Simulation summary

Compound; Symmetry; Case; Functional; Remark; Result
Ba2LuNbO6; Fm-3m; -; BEEF-vdW; without LO-TO splitting; top zone-centre optical mode 769 cm^-1
PtRh2; P-3m1; -; HISS+SOC; -; cell volume per atom 14.0 Å³/atom
Mg2GaSi; Amm2; [100] axis strained uniaxially by -2.25%; DFT-PBEsol; -; cell volume per atom 18.8 Å³/atom
Cd2SiO4; I-42m; -; DFT-PBEsol; -; static k value 7.7
SrAl4O7; C2/c; [010] axis strained uniaxially by -2%; DFT-r2SCAN; -; "d_max from Al to its first coordination shell 1.809 Å; avg. transverse strain ε_T 0.516 %"
SrYAgTe3; Cmcm; using the BaYAgTe3 cell parameters; DFT-PBEsol; -; lowest zone-center optical phonon frequency (negative if imaginary) 31.70 cm^-1
InGa5Al2As8; R3m; -; DFT-PBEsol; -; lowest zone-center optical phonon frequency (negative if imaginary) 28.17 cm^-1
stannite-type Cu2HgSnS4; -; [110] axis strained uniaxially by +2%; DFT-r2SCAN; -; "total energy per atom referenced to zero strain 1.935 meV/atom; stress along the uniaxial loading direction (positive for tension) 1.466 GPa"
Mg2Sc2Cd3Zn; P-4m2; -; DFT-PBEsol; without LO-TO splitting; top zone-centre optical mode 248 cm^-1
CsYIn2Br6; R3; -; DFT-PBEsol; -; compression modulus 13 GPa
Nb4Mn; I4/m; -; BEEF-vdW; -; lowest zone-center optical phonon frequency (negative if imaginary) 153.5 cm^-1
CdHgZn2S4; P-42m; -; DFT-PBEsol; doubtful; static k value 11.8
Rb2Ag2TiSe4; C222; -; AM05; -; cell volume per atom 29.3 Å³/atom
WCo3Al2; P4/mmm; under biaxial strain of +1.5% in the (001) plane, other dimensions fixed; DFT-r2SCAN; -; calculated E_g 0.00 eV
HfTa3Si2; Fmm2; -; DFT-PBEsol; -; compression modulus 205 GPa
CCl2F2; Fdd2; at 1.5 GPa; rVV10; -; lowest zone-center optical phonon frequency (negative if imaginary) 12.20 cm^-1